DFT results

ditantalum pentoxide (Ta₂O₅) [Pmmn], -1.5% (100) biaxial strain, out-of-plane dimension fixed / DFT (PBE) / direction-averaged hole mass mh (harmonic mean) 2.133 mₑ / strain energy per atom 9.379 meV atom⁻¹ / average of the two in-plane principal stresses (tension taken as positive) -7.290 GPa
MoSeTe [P-6m2], +0.75% biaxial strain in the (0001) plane / rev-vdW-DF2 (remark: doubtful: the gap is so narrow that the bands may be inverted) / direction-averaged hole mass mh (harmonic mean) 0.928 mₑ
HfSi₂O₆ [C222], +1.2% [100]/[001] shear strain / DFT (PBEsol) (remark: doubtful) / direction-averaged hole mass mh (harmonic mean) 1.957 mₑ
Cd4S3Se [Pm] / DFT (PBEsol) / direction-averaged hole mass mh (harmonic mean) 0.274 mₑ
cubic perovskite cesium strontium trifluoride / DFT (PBE) (remark: doubtful) / direction-averaged hole mass mh (harmonic mean) 6.041 mₑ
ordered Cd₀.₅Zn₀.₅Te [P3m1] / revPBE / direction-averaged hole mass mh (harmonic mean) 0.197 mₑ
LaYAl₂O₆ [Imm2] / DFT (PBEsol) (remark: doubtful) / direction-averaged hole mass mh (harmonic mean) 1.003 mₑ
KBeSb [P6₃/mmc] / DFT (PBEsol) / direction-averaged hole mass mh (harmonic mean) 0.277 mₑ / shear modulus (VRH average) 24.64 GPa / Young's modulus (Voigt–Reuss–Hill average) 59.28 GPa / VRH Poisson's ratio 0.203 / speed of sound (longitudinal, polycrystalline) 4.365 km/s
silicon(IV) oxide (SiO₂) [Cc], at a pressure of 2 GPa / RPBE (remark: doubtful) / direction-averaged hole mass mh (harmonic mean) 2.665 mₑ
ordered Ge₀.₅Sn₀.₅S₁.₅Se₀.₅ [P3m1], in the TiSnS₃Se lattice / PBE+D3(BJ) (remark: doubtful: the gap is so narrow that the bands may be inverted) / direction-averaged hole mass mh (harmonic mean) 0.710 mₑ
Ca₂AsBr [P6̄m2] / optB88-vdW / direction-averaged hole mass mh (harmonic mean) 0.844 mₑ / shear modulus (VRH average) 10.28 GPa / Young's modulus (Voigt–Reuss–Hill average) 27.96 GPa / VRH Poisson's ratio 0.359
SrPbAsBr [Pmm2] / revPBE / direction-averaged hole mass mh (harmonic mean) 0.881 mₑ
GaB7N8 [Imm2] / rev-vdW-DF2 / direction-averaged hole mass mh (harmonic mean) 0.806 mₑ
ordered SnGe₀.₅Si₁.₅N₄ [Pm], +2.4% [001] uniaxial strain, lateral dimensions fixed / r2SCAN meta-GGA (remark: doubtful) / direction-averaged hole mass mh (harmonic mean) 3.154 mₑ
Sn2PtS5Se [P3m1] / PBE+D3(BJ) / direction-averaged hole mass mh (harmonic mean) 1.096 mₑ
PAsO4 [Pnma], -2.4% biaxial strain in the (001) plane / r2SCAN+rVV10 (remark: doubtful) / direction-averaged hole mass mh (harmonic mean) 2.664 mₑ
CaAl₂HfO₆ [Imm2] / DFT-LDA / direction-averaged hole mass mh (harmonic mean) 1.142 mₑ
ordered Sn₀.₅Si₀.₅O₂ [Cmmm], +3% [010]/[100] shear strain / DFT (PBEsol) / direction-averaged hole mass mh (harmonic mean) 1.405 mₑ / strain energy per atom 1.727 meV atom⁻¹ / shear stress 1.862 GPa
Hf3ZrO8 [C222] / DFT (PBEsol) (remark: doubtful) / direction-averaged hole mass mh (harmonic mean) 1.089 mₑ
ordered Ge₀.₂₅Si₀.₇₅ [P3m1] / PW91 / direction-averaged hole mass mh (harmonic mean) 0.195 mₑ
gallium sesquiselenide (Ga₂Se₃) [P6₁22], at a pressure of 6 GPa / r2SCAN meta-GGA / direction-averaged hole mass mh (harmonic mean) 0.596 mₑ
chalcopyrite zinc silicon diarsenide, (100) biaxial strain, ε = -1% / DFT (PBE) / direction-averaged hole mass mh (harmonic mean) 0.156 mₑ
ordered Ga₀.₁₂₅Al₀.₈₇₅N [P3m1], (0001) biaxial strain, ε = -1.5% / DFT (PBE) / direction-averaged hole mass mh (harmonic mean) 0.753 mₑ / strain energy per atom 7.084 meV atom⁻¹ / average of the two in-plane principal stresses (tension taken as positive) -7.068 GPa
Pb₂AlTaO₆ [P4/mmm], +4.5% [001]/[110] shear strain / DFT (PBEsol) (remark: doubtful: the differences between the cells may be largely numerical noise or rounding) / direction-averaged hole mass mh (harmonic mean) 0.451 mₑ